First-principles data

Compound  Symmetry  System  Theory  Remark  Result
monoclinic ZrO2  P21/c  Ca on Zr's site next to Cl on O's site, charge -2, spin 1/2, on the O site with 3 Zr at a mean 2.09 Å, about C1 symmetry, nucleus: Zr with 6 O at 2.05 to 2.29 Å and 1 Cl at 2.47 Å, with the most spin  r2SCAN on HSE06 geometries  hardly checked against measurements for such a metal; much of the isotropic part may be the PAW potential's error; the isotropic part is numerically unsure by about 3 MHz; the orbital term is left out, and may be large; the isotropic part lacks core polarization; in a test radical the isotropic part was over 25% off the all-electron value  isotropic hyperfine parameter a for zirconium-91 45.2 MHz
(Y, V)-codoped t-HfO₂ (P42/nmc) with dopants on 3.12% and 3.12% of cation sites, respectively  -  zero external stress, random alloy modelled by one Hf₃₀YVO₆₄ SQS  GGA-PBEsol  not checked against measurements; the tetragonal cell is distorted, and is tetragonal only on average; the cell is held, and may deform if free  mean high-frequency relative permittivity 5.18
surface decomposition of MoO(OH)Br₂* to MoO₂Br₂* + H* on the Si termination of Mo₅Si₃(110)  -  -  RPBE//rev-vdW-DF2  the barrier may be too low, as DFT didn't follow the whole path  forward barrier Ea,fwd, referenced to the adsorbed reactant 1.35 eV
4H-SiC  P63mc  Mg on Si's site next to interstitial C, 4H polytype, charge -1, spin 1/2, on the quasi-cubic site of Si, about Cs symmetry, nucleus: C with 1 C at 1.27 Å, 2 Si at 1.79 to 1.95 Å and 1 Mg at 2.22 Å, part of the defect and with the most spin, mean of 2 alike  DD-PBE0 on HSE06 geometries  -  isotropic ¹³C hyperfine coupling constant 82.1 MHz; b(¹³C) (where A∥ = a + 2b) 27.0 MHz; spin density integrated over the atom's Voronoi cell 0.274 electrons
GaN(101̄0) with coadsorbed NH₂ and H, one on each first-layer Ga and N atom, respectively  -  O atom (in O2; bonded to O, and to Ga of the surface; accepting an H bond from N) of reacted O3 (split into H2NO (with NH2 from the slab, with no bond to the surface) and O2 (on Ga)), 1.01 nm⁻² coverage  r2SCAN+rVV10  other products may be lower  interatomic distance between bonded O atoms 1.38 Å; O–Ga(surf) bond length 1.88 Å; H···A hydrogen-bond length (accepted from N) 2.20 Å; height relative to the topmost heavy atom of the surface before adsorption -0.1 Å
hydroxylated MgO(111), with 13.1 bridging OH per nm²  -  Ga atom (bonded to 3 C, and to O of the surface) of intact adsorbed GaMe3, coverage 1.09 per nm²  PBEsol ΔSCF on r2SCAN+rVV10 geometries  its lab check passed, but had no case like this; its calibration, in a metal, may not carry over  Ga 2p3/2 BE (vs. E_vac of the adsorbate-free surface, one-point calibration to experiment) 1119.53 eV
a bilayer of PtSSe (Se-Pt-S from the bottom) on HfS2 in AbC AbC stacking  -  sites lettered from the bottom, anions in capitals, strained to a common lattice  HSE06 on r2SCAN+rVV10 geometries  not checked against measurements  calculated band gap 1.20 eV
(001) facet of monoclinic HfO₂ hydroxylated to 7.6 bridging OH sites per nm²  -  band of the O-H stretch of OH bonded to two Hf (one mode per cell) at the reacting site before the step O-H* + (O)2HfCl2* → (O)3HfCl* + HCl (earlier: HfCl4 binds at O-H and loses Cl as HCl, then the grafted group loses Cl as HCl to another O-H; one surface proton had also moved), supercell cross-section 1.1 nm²  r2SCAN+rVV10  not checked against measurements  IR intensity per cell with the field normal to the surface 7.2 km/mol